DFT results

ordered Ge0.5Si0.5O2 (C2, No. 5) (ordered, space group C2, 38% unlike pairs) was studied in DFT (PBE), where its relative energy vs. the C2 ordering with 75% heteroatomic pairs equals -8.504 meV atom⁻¹.